Simulation summary

compound, symmetry, system, functional, remark, result
4H-SiC, "P6₃mc, no. 186", "complex of a Mg-for-Si substitution and a vanadium-for-Si substitution, 4H polytype, charge -2, spin 1/2, on the quasi-cubic site of Si and the quasi-cubic site of Si, about C1 symmetry, nucleus: V with 4 C at 1.85 to 2.01 Å, part of the defect and with the most spin", r²SCAN on HSE06 geometries, -, spin density integrated over the atom's Voronoi cell 0.996 electrons
monoclinic HfO2, P21/c, "F on O's site next to Y on Hf's site, charge +1, spin 1/2, on the O site with 3 Hf at a mean 2.08 Å, about C1 symmetry, nucleus: F with 2 Hf at 2.11 to 2.26 Å and 1 Y at 2.23 Å, part of the defect, 2.82 Å from the atom with the most spin", hybrid DFT (HSE06), -, spin density integrated over the atom's Voronoi cell 0.001 electrons; Np↑ − Np↓ in the atom's PAW sphere 0.001 electrons
monoclinic ZrO₂, "P2₁/c, no. 14", "complex of a Nb-for-Zr substitution and a Sc-for-Zr substitution, charge -1, spin 1/2, about C1 symmetry, nucleus: Sc with 7 O at 2.07 to 2.32 Å, part of the defect, 3.87 Å from the atom with the most spin", PBEsol on HSE06 geometries, -, spin density integrated over the atom's Voronoi cell 0.007 electrons
diamond cubic Si, Fd-3m, "Au on Si's site next to Se on Si's site, charge +1, spin 1, about C3v symmetry, nucleus: Au with 3 Si at 2.40 Å and 1 Se at 2.74 Å, part of the defect and with the most spin", PBEsol on HSE06 geometries, the ground state is unsure, spin density integrated over the atom's Voronoi cell 0.314 electrons
α-Al₂O₃, "R3̄c, no. 167", "interstitial Ni, charge -1, spin 1/2, about C1 symmetry, nucleus: Ni with 3 O at 1.97 to 2.22 Å and 4 Al at 2.18 to 2.28 Å, part of the defect and with the most spin", r²SCAN on HSE06 geometries, this charge is never the stable one, spin density integrated over the atom's Voronoi cell 0.200 electrons
cubic Y2O3, Ia-3, "Sb on Y's site, charge +1, spin 1/2, on the Y site with 6 O at a mean 2.28 Å, about C3 symmetry, nucleus: Y with 6 O at 2.24 to 2.33 Å, 4.01 Å from the atom with the most spin, mean of 3 alike", PBEsol on HSE06 geometries, this charge is never the stable one, spin density integrated over the atom's Voronoi cell 0.004 electrons
hafnon (HfSiO₄), -, "complex of a B-for-Si substitution and a Ti-for-Hf substitution, charge 0, spin 1/2, about Cs symmetry, nucleus: Si with 4 O at 1.62 to 1.64 Å, 3.14 Å from the atom with the most spin", DD-PBE0 on HSE06 geometries, "a lower, rearranged state exists", spin density integrated over the atom's Voronoi cell -0.001 electrons
β-Ga₂O₃, "C2/m, no. 12", "Li-for-Ga substitution, charge +1, spin 3/2, on the Ga site with 4 O at a mean 1.84 Å, about Cs symmetry, nucleus: Ga with 4 O at 1.82 to 1.89 Å, 3.54 Å from the atom with the most spin, mean of 2 alike", r²SCAN on HSE06 geometries, the ground state is unsure, spin density integrated over the atom's Voronoi cell -0.007 electrons